ZnRuGa (Pmmm), on the lattice of MgRuGa
functional: GGA-PBEsol
calculated VBM–CBM gap: 0.00 eV

ordered Sc₀.₅In₀.₅YN₂ (C2/m)
functional: r²SCAN
ρ: 6.118 g/cc
mean NN distance: 2.338 Å
a-axis lattice constant: 11.01 Å
b: 3.368 Å
c-axis lattice parameter: 5.845 Å
angle between the a and c axes of the conventional cell: 99.80 °

B1 Br1 Cd2 Cl1 O3 Rb1 (R3)
functional: HSE
V/N: 26.7 Å³ per atom

Al2IClBr4 (P1)
functional: GW (G₀W₀@PBE)
calculated VBM–CBM gap: 5.09 eV